Calculated properties

compound; system; method; remark; avg. bond length (stretching bonds) [Å]
a-SiO₂ with 4.1 surface OH sites per nm²; band of the O-H stretch of hydrogen-bonded OH bonded to Si (one mode per cell) at the reacting site before the step O-H* + (O)2MoCl3* → (O)3MoCl2* + HCl (earlier: MoCl5 binds at O-H and loses Cl as HCl, then the grafted group loses Cl as HCl to another O-H), cell area 1.5 nm²; rev-vdW-DF2; one small patch, and a learned potential made the glass; 0.984